First-principles data

WC predicts that Sc3AsS3 [P21/m] (remark: doubtful: it includes the strain energy of another functional's geometry) has a formation energy per atom of -1.84 eV atom⁻¹.
r²SCAN+D3(BJ) predicts that monoclinic SO3 [P21/c, No. 14] (+3% biaxial strain in the (001) plane, other dimensions held) has a computed lowest direct band-gap energy E_dir of 6.107 eV.
HSE06 predicts that trigonal Al4Ga3BN8 [P3m1, No. 156] has a computed Eg of 4.16 eV.
r2SCAN gives cubic FeRuBa2O6 [Fm-3m, No. 225] (-1.5% uniaxial strain along [111]) a unit-cell parameter a of 8.015 angstrom, a density ρ of 6.808 g/cm3, a mean nearest-neighbor separation of 2.150 angstrom, a d_min(Ba–first shell) of 2.814 angstrom, a maximum first-shell Ba–neighbour separation r_max of 2.851 angstrom and an average transverse strain of 0.364 %.
r2SCAN gives tetragonal W5Si3 [I4/mcm, No. 140] (+1.6% biaxial strain in the (110) plane, other dimensions held) a density of states within about 0.4 eV of the Fermi energy of 0.565 states/eV per atom and an average in-plane stress (tensile positive) of 9.717 GPa.
r²SCAN+D3(BJ)-ATM gives triclinic Ga2MgAg2Y2 [P1, No. 1] (P1 order) a density of states within about 0.4 eV of the Fermi energy of 0.548 states/eV per atom.
HSE06 gives trigonal LuYN2 [P-3m1, No. 164] (at 16 GPa) a computed lowest direct band-gap energy E_dir of 1.314 eV and a median of the energy distribution of optical transitions of 4.517 eV.
PBEsol+SOC gives tetragonal USb2 [P4/nmm, No. 129] (remark: not the ground state) a density of states within about 0.2 eV of the Fermi energy of 1.930 states/eV per atom, a largest atomic spin magnetic moment of 1.342 μB and a maximum absolute local orbital moment of 2.423 μB. In experiments on USb2 (P4/nmm), the ordered moment is 1.9 μB (ZrSiS type, for U).
EAM (force field) predicts that hexagonal Ni7Zr [P-6m2, No. 187] (remark: without LO-TO splitting) has a highest optical phonon frequency at Γ of 347 cm-1.
HSE06 gives cubic WK3O4F [P-43m, No. 215] a density ρ of 3.454 g/cm3, a mean nearest-neighbor separation of 2.229 angstrom and a unit-cell parameter a of 5.695 angstrom.
r2SCAN predicts that tetragonal ordered Si0.5Ge0.5 [P-4m2, No. 115] (+1% biaxial strain in the (100) plane) has a strong-absorption edge at α = 10 × 10⁴ cm⁻¹ of 2.143 eV, a R at 589 nm of 43.54 %, a refractive index at 589 nm of 4.849, an extinction coefficient k at 589 nm of 0.376, a refractive index at 193 nm of 0.941 and an extinction coefficient k at 193 nm of 2.742.
MACE-MPA-0 (machine-learned potential) gives monoclinic Au2Pd6Mo [C2/m, No. 12] a G_Hill of 61.04 GPa, a modulus of elasticity (Hill average) of 163.6 GPa, a Poisson's ratio νH in the Hill approximation of 0.340, a polycrystalline longitudinal sound velocity of 4.381 km s⁻¹, an aggregate shear-wave velocity VS of 2.158 km s⁻¹ and a ΘD (elastic) of 287.0 K.